[HSE06] LaCu7O12 (Im-3), Cd substituting for Cu (6-fold site), 1 in 14 (remark: doubtful: the cells may be in different spin or electronic states, so their differences needn't come from the stated change): density of states within about 0.4 eV of the Fermi energy = 0.165 states/eV per atom
[r2SCAN] Sc4FeGa (C2/c): density of states within about 0.4 eV of the Fermi energy = 0.898 states/eV per atom
[LDA] CsK2InCl6 (R3, No. 146), neutral indium self-interstitial, vs. pure elements, 40 atoms/cell (remark: doubtful: it includes the strain energy of another functional's geometry): formation enthalpy = 1.0 eV
[HSE06] FeB-type titanium monosilicide: density of states within about 0.4 eV of the Fermi energy = 0.265 states/eV per atom
[PBEsol+SOC] scheelite-type barium tungsten oxide, substitutional cerium on the barium site, substituted fraction x = 1/4 (remark: doubtful: the moment doesn't fit the electron count, so bands are partly filled on this k-mesh): net spin magnetization integrated over the cell = 1.877 μ_B, maximum site-projected spin moment = 1.004 μ_B, maximum absolute local orbital moment = 1.003 μ_B
[r2SCAN] InGaN2 (Pm, No. 6): a = 5.822 Å, b-axis lattice constant = 3.350 Å, c-axis lattice parameter = 8.261 Å
[HSE06] Ti4Si3Ge (P2/m, No. 10), neutral vacancy on the germanium sublattice, cell size N_atoms = 32: density of states within about 0.4 eV of the Fermi energy = 0.447 states/eV per atom
[rVV10] MoTlOCl4 (C2, No. 5), two-dimensional crystal, 2-layer slab: E_vac − E_CBM = 5.7 eV